First-principles data

Li9Cr3N8 in Pmm2 by r2SCAN meta-GGA -> net magnetization 0.00 μB per atom
Rb3K5Be8O12 in Pm by r2SCAN+rVV10 -> net magnetization 0.00 μB per atom